Calculated properties

With r²SCAN, we obtain for SnBaLi<sub>2</sub>Se<sub>4</sub> (space group I-42m, #121) a D<sub>calc</sub> of 4.45 g cm⁻³, a formation energy with respect to competing phases of -34 meV atom⁻¹ and an E<sub>coh</sub> of 3.69 eV atom⁻¹.
With r2SCAN+rVV10, we obtain for KGeBr2F (space group P21/m) a D<sub>calc</sub> of 3.16 g cm⁻³, a formation energy with respect to competing phases of 69 meV atom⁻¹ and an E<sub>coh</sub> of 3.39 eV atom⁻¹.